DFT results

compound  space group  method  mass of Th per volume by the RPA [g/cm³]
Th₃N₄  R3̄m, No. 166  derived from the RPA on the volume (on r2SCAN's orbitals)  9.73
Th₂Pt₄P₃  I4̄m2, No. 119  derived from the RPA on the volume (on r2SCAN's orbitals)  4.65